Simulation summary

In2Al3P4As in R3m | r²SCAN-L | directional harmonic mean hole mass ⟨1/mh*⟩⁻¹ 0.309 mₑ